{"formula": "CaAgGe (calcium silver germanide)", "sg": "P-62m, No. 189", "case": "under biaxial strain of +0.5% in the (0001) plane", "xc": "rSCAN", "calculated band-gap energy [eV]": 0.00}
{"formula": "Pt4GeV", "sg": "P-6m2, No. 187", "xc": "LAK", "calculated band-gap energy [eV]": 0.00}
{"formula": "InGaAlSb3 (indium gallium aluminum antimonide)", "sg": "P3m1, No. 156", "xc": "r2SCAN", "calculated band-gap energy [eV]": 0.19}
{"formula": "intermetallic MoRu2Ir2Al4", "sg": "P3m1, No. 156", "xc": "r2SCAN", "calculated band-gap energy [eV]": 0.00}